{"formula": "ZrAuGa", "sg": "Pnma", "xc": "HSE06 hybrid DFT", "remark": "doubtful: it includes the strain energy of another functional's geometry", "E_f [eV/atom]": -0.68}
{"formula": "triclinic Co5Ni5Rh", "sg": "P1", "xc": "r2SCAN meta-GGA", "E_f [eV/atom]": -0.01}
{"formula": "monoclinic GeO4Sn2Zn", "sg": "Pm", "xc": "rVV10", "E_f [eV/atom]": -1.31}
{"formula": "monoclinic GeMn4Sc4Si3", "sg": "Pm", "xc": "r2SCAN meta-GGA", "E_f [eV/atom]": -0.67}
{"formula": "HfZrSSe3", "sg": "Cm", "xc": "PET-OMat-S+D3(BJ) (machine-learned potential)", "E_f [eV/atom]": -1.43}
{"formula": "Ga2AlAs3", "sg": "Cc", "xc": "DFT-LDA", "remark": "doubtful: it includes the strain energy of another functional's geometry", "E_f [eV/atom]": -0.35}
{"formula": "tetragonal Ba4GaSn8TlZn6", "sg": "I-42m", "xc": "HSE06 hybrid DFT", "E_f [eV/atom]": -0.43}
{"formula": "RbCr5S8", "sg": "C2/m", "xc": "GGA-PBEsol", "E_f [eV/atom]": -0.81}
{"formula": "orthorhombic Ga2In3P5", "sg": "Imm2", "xc": "GGA-PBEsol", "E_f [eV/atom]": -0.27}
{"formula": "monoclinic As3Be2PSn2", "sg": "C2", "xc": "HSE06 hybrid DFT", "E_f [eV/atom]": -0.27}
{"formula": "monoclinic BiS2", "sg": "C2/m", "xc": "rev-vdW-DF2", "E_f [eV/atom]": -0.42}
{"formula": "orthorhombic Cu2IrNi2Ta", "sg": "Imm2", "xc": "LAK", "remark": "doubtful: it includes the strain energy of another functional's geometry", "E_f [eV/atom]": -0.15}
{"formula": "orthorhombic Al5BaNiPt", "sg": "Imm2", "xc": "SOGGA", "remark": "doubtful: it includes the strain energy of another functional's geometry", "E_f [eV/atom]": -0.59}
{"formula": "triclinic Ba8GeP8Sn3", "sg": "P1", "xc": "GGA-PBEsol", "E_f [eV/atom]": -0.85}
{"formula": "Zn3As2O8", "sg": "P-1", "xc": "GGA-PBEsol", "E_f [eV/atom]": -1.39}
{"formula": "tetragonal Ni2PtRu", "sg": "I-4m2", "xc": "HSE06 hybrid DFT", "remark": "doubtful: it includes the strain energy of another functional's geometry", "E_f [eV/atom]": 0.13}